When Co1 Cu6 Ir1 Ni1 Pt1 (P1) (superlattice period 2 + 2) is calculated with DFT-PBEsol, the mean interatomic distance between iridium and its 12 nearest neighbouring atoms is 2.575 Å.
When IrRhCo8 (P21/m) (2 + 2 superlattice) is calculated with DFT-PBEsol, the mean interatomic distance between iridium and its 12 nearest neighbouring atoms is 2.539 Å and the mean interatomic distance between rhodium and its 12 nearest neighbouring atoms is 2.538 Å.